formula & case & functional & remark & isotropic hyperfine constant a(²⁵Mg) [MHz] & b(²⁵Mg) = (A∥ − a)/2 [MHz] \\
\hline
rock-salt MgO & substitutional Rh impurity at the Mg site, charge +2, spin 1/2, about D4h symmetry, nucleus: Mg with 6 O at 2.05 to 2.15 Å, 3.03 Å from the atom with the most spin, mean of 4 alike & HSE06 & the isotropic part lacks core polarization & -1.62 & -0.34 \\
theta-Al₂O₃ & complex of a substitutional Mg impurity at the Al site and an O vacancy defect, charge 0, spin 1/2, on the O site with 3 Al at a mean 1.83 Å and the Al site with 6 O at a mean 1.93 Å, about C1 symmetry, nucleus: Mg with 5 O at 1.95 to 2.10 Å, part of the defect, 3.33 Å from the atom with the most spin & DD-PBE0 on HSE06 geometries & this charge is never the stable one; the isotropic part lacks core polarization & -6.97 & -1.13 \\